We ran r2SCAN on the manganese iron sulfide Mn<sub>4</sub>FeS<sub>5</sub> [C2/m] and found that its net magnetic moment is 0.00 μB per atom.
We ran r2SCAN on CrGe<sub>2</sub>Hf<sub>2</sub>N<sub>8</sub>Ta [P222<sub>1</sub>] and found that its shear modulus is 137 GPa and its Young's modulus is 345 GPa.
We ran r2SCAN on the palladium cadmium arsenide PdCdAs [I4/mmm] and found that its shear modulus is 26 GPa and its Young's modulus is 72 GPa.
We ran r2SCAN on Ga<sub>2</sub>KN<sub>5</sub> [Cmc2<sub>1</sub>] and found that its volume is 13.5 Å³ per atom.
When BiLi<sub>2</sub>SbSe<sub>4</sub> [C2] is calculated with HSE06, the calculated band gap is 0.63 eV.
We ran r2SCAN on MgSnO2F2 [Pmmm] and found that its net magnetic moment is 0.00 μB per atom.
When Cu2WTe4 [I-42m] is calculated with r2SCAN, the bulk modulus is 19 GPa.
We ran r2SCAN on cubic gadolinium pyrogermanate and found that its bulk modulus is 210 GPa.
We ran r2SCAN on the (001) surface of Tm3Mg11 [Immm] and found that its work function is 3.30 eV.
When calcium orthostannate [Pbam] is calculated with HSE06, the lattice thermal conductivity in its best direction at 300 K by the Boltzmann equation in HSE06 is 15.85 W/(m K).
We ran HSE06 on the rubidium telluride Rb<sub>2</sub>Te<sub>2</sub> [Pbam] and found that its calculated band gap is 0.91 eV.
When Bi2Te [P-3m1] is calculated with HSE06, intrinsic part, bands filled at 300 K, the spin Hall conductivity in HSE06 is 606 ħ/e S/cm and the spin Hall conductivity in HSE06 with the spin along its own flow is 300 ħ/e S/cm.
When the chromium molybdenum telluride CrMo<sub>7</sub>Te<sub>16</sub> [P-6m2] is calculated with r2SCAN+rVV10, the formation energy is -0.28 eV per atom.
We ran strained cells' stresses (r2SCAN) on paracostibite (cobalt antimony sulfide) (temperature: 900, bands: hse06, carriers: electrons, doping: 19) and found that its longitudinal modulus, as AMSET was given it is 243 GPa.
We ran r2SCAN on the Na-Zn compound Na<sub>2</sub>Zn<sub>17</sub> [R-3m] and found that its density is 6.44 g/cm³, its energy above competing phases is 46 meV/atom, its cohesive energy is 1.47 eV/atom and its states at Fermi level is 0.26 per eV per atom.
We ran HSE06 on CdZn2O3 [Cc] and found that its calculated band gap is 1.72 eV.